Simulation summary

Formula; Space group; System; Method; Remark; Result
5-layer stack of MoS₂ in AbA BcB CbC BaB AcA stacking; -; registry given bottom first, anions in caps; optB86b-vdW; "not checked against measurements; this method probably binds layers somewhat too strongly"; binding energy per pair of adjacent layers 25.26 meV/Å²
H₃PO₄-mediated aqueous Si-O bond scission in Si(OH)₃-OSi(CH₃)₃, modelling a silylated oxide or a low-k film; -; associative attack at 1 molar etchant, with 3 more water molecules included explicitly; ωB97M-V/SMD//B3LYP-D4; "this method missed its lab check; in ωB97M-V/SMD it lies below a neighboring minimum, so is no barrier from that side"; "first transition-state free energy referenced to the reactants at infinite separation (silicon–oxygen bond formation, 25 °C) 61.5 kJ mol⁻¹; free energy of TS5 (Si-O bond breaking) at 25 °C with respect to the separated reactants 69.9 kJ mol⁻¹"
cubic Y2O3; Ia-3; S migration by the vacancy mechanism, path: the lowest for long-range travel, on O's site, paired with a vacancy of O, charge +2; DFT (PBEsol); "a rival form or path lies close; not checked against measurements"; "lowest principal value of the elastic dipole difference, saddle point minus orientation-averaged ground state (positive = expansive) -8.4 eV; middle principal value of the elastic dipole difference between the transition state and the orientational average of the ground state, positive for expansion 7.2 eV; maximum eigenvalue of the elastic dipole difference P_saddle − ⟨P_gs⟩, with ⟨ ⟩ the average over orientations (positive = expansive) 10.7 eV"
HfSi₂; Cmcm; free-standing (001) nanofilm (thickness 1.09 nm), number of atomic layers N = 6; DFT (r2SCAN); -; "relaxed interlayer spacing d_1,2 (layers numbered from the top) 1.764 Å; relaxed interlayer spacing d_2,3 (layers numbered from the top) 1.870 Å; relaxed interlayer spacing d_3,4 (layers numbered from the top) 1.813 Å"
substrate-free (0001) slab of 4 cation planes cut from hexagonal La₂O₃ (space group P-3m1); -; 2×2 slab supercell, top and bottom each binding 3 HCl per 53 Å² cell, (hkl) in the 3.9 × 3.9 × 6.1 Å setting; r2SCAN+rVV10; "not checked against measurements; the film left that phase as it relaxed, and what it became depends on the search; the phase may yet survive in DFT; sensitive to the arrangement of H"; absolute difference in E_vac between the top and bottom surfaces 0.10 eV
formation of CH₃COOH and SiF₂(OH)(OCH₂SiH₃) from CH₃C(O)OOH and SiF₂(OH)(CH₂SiH₃) in aqueous solution; -; un-ionized molecules at 1 M in pure water, without explicit solvation; DLPNO-CCSD(T)/CBS//B3LYP-D4 plus ωB97M-V/SMD solvation; checked against only a few measurements; Gibbs free energy change for the reaction at 25 °C -306.7 kJ mol⁻¹
InGaZnO₄ (amorphous, low density, 5.24 g/cm³); -; "O atom (of a hydroxyl; neighbours Zn at 2.00 Å (which has 4 O), Zn at 2.06 Å (4 O), Zn at 2.11 Å (4 O); H at 0.987 Å; 0.99 Å from the defect) at interstitial H (charge +1; as a hydroxyl; nearest metals Zn at 2.4 Å, Zn at 2.4 Å, Zn at 2.7 Å, In at 2.8 Å and Ga at 2.9 Å)"; r2SCAN with a full core hole; "such values missed their lab check; a learned potential made the glass; includes a lasting rearrangement of the glass"; "ΔE_onset (O K-edge XAS, relative to the same atom without the defect) 1.83 eV; shift of the intensity-weighted mean energy of the O K-edge absorption vs. the same atom with the defect absent 0.97 eV"
interstitial O near the interface of orthorhombic Hf0.5Zr0.5O2(100) on amorphous Al2O3; -; 4.1 Å into the amorphous Al2O3 from interface 1, bonded to 3 Al at charge 0, bonded to 3 Al at charge -2; TASK; "one site in one model; a metastable level in HSE06; the defect moves or rebonds away from this site; its depth differs with its charge; the same calculation in HSE06 missed its lab check"; ε(0/-1) − E_VBM (orthorhombic Hf₀.₅Zr₀.₅O₂) 2.27 eV
hydroxylated monoclinic HfO2(-111), with 2.3 terminal OH and 2.3 bridging OH per nm²; -; "band of the bend of OH bonded to two Hf (mixed with the bend of CH bonded to two C and Ru; the 2nd highest in wavenumber of 4 such; one mode per cell) at the reacting site after the step O-H* + RuCp2 → O-Ru(C5H5)* + CpH, 1.3 nm² cell"; rev-vdW-DF2; "not checked against measurements; the product may have lower forms"; IR band intensity per simulation cell (electric field along the surface normal) 15 km/mol
amorphous oxide with a metal composition of In:Ga:Zn = 1:3:2; -; "O atom (bonded to 2 Ga and 1 Zn; 2.78 Å from the defect) at an O vacancy with one H 3.6 Å away (charge -1; as H on metal; the missing O was bonded to 1 Ga and 3 Zn; the metals nearest to the vacant site are Zn at 1.2 Å, Ga at 1.6 Å, Zn at 2.4 Å, Ga at 3.0 Å and Ga at 3.5 Å)"; HSE06 on r2SCAN geometries; "such values missed their lab check; a learned potential made the glass; metals trap two of the electrons, and in HSE06 such forms are almost never as stable as charge +1"; ¹⁷O quadrupolar coupling constant C_Q 5.21 MHz
a regular Hf-O bond near the interface of orthorhombic Hf0.5Zr0.5O2(100) on amorphous SiO2; -; 0.2 Å into the orthorhombic Hf0.5Zr0.5O2 from interface 1, total charge 0, reaction: among the atoms of Hf-O + HF, a step that breaks Zr-O, Hf-O, Hf-O, Hf-O, Si-O and F-H and forms Zr-O, Hf-O, Hf-O, Si-F and O-H; HISS; "one path at one site in one model; an end point may not be fully relaxed; the path dips below its end; not checked against measurements"; final-state energy on the reaction path, measured from the unreacted neutral site and isolated HF -0.27 eV
clean Ru(0001); -; "band of the rock of CH2 bonded to C and two Ru (mixed with the wag of CH2 bonded to C and two Ru; twist of CH2 bonded to C and two Ru; the highest in wavenumber of 3 such; one mode per cell) at the reacting site after the step Et* → CH2=CH2* + H* (earlier: Et is adsorbed alone), cell area 1.0 nm²"; DFT (PBEsol); "not checked against measurements; the product may have lower forms"; IR band intensity per simulation cell (electric field along the surface normal) 0.0 km/mol